{"formula": "Cs2Pb2IBr5", "sg": "I4/mmm, No. 139", "xc": "PET-OMAD-S+D3(BJ) (machine-learned potential)", "remark": "doubtful: the cell and its end members may not have kept one structure", "energy of mixing ΔE_mix (reference states: CsPbBr3 and CsPbI3, both in space group Pm-3m) [meV/atom]": 1.944}